First-principles data

crystal, space group, system, theory, remark, VBM depth below vacuum [eV], observed
cubic ScN (001), -, 9.0 Å thick layer, optB88-vdW, -, 3.85, -
cubic K₂PtBr₆ (111), Fm3̄m, 17.3 Å thick layer, DFT (PBE), -, 6.23, -
Hf₃ZrS₄Se₄, P3m1, "two-dimensional crystal, layer count 2", DFT (PBE), -, 5.70, -
B2AlN3, I-4m2, "(100) surface, 8.2 Å film", PBE0@PBE, -, 6.86, -
BiSb (112̄0), R3m, 8.8 Å thick layer, DFT (PBEsol), -, 4.18, -
InAlN₂ (110), I4̄2d, 4.9 Å thick layer, BLYP, -, 4.78, -
β-Ga₂O₃ (100), -, 11.9 Å thick layer, PW91, -, 7.10, -
InSbSe3, R3m, "sheet, 2 layers", HSE06@PBE, doubtful, 5.95, -
Y₂HfO₅ (001), Cmcm, 16.3 Å thick layer, HSE06@PBE, -, 5.60, -
skippenite (Bi₂Se₂Te), -, "two-dimensional crystal, 1 monolayer", r²SCAN+D3(BJ), -, 6.16, -
rhombohedral In₂O₃ (101̄1), -, 6.9 Å thick layer, HSE06@PBE, -, 9.06, In2O3 (Ia-3): ionisation energy 8.15 eV
tetragonal HfO₂ (100), -, 10.8 Å thick layer, DFT (r2SCAN), -, 6.19, -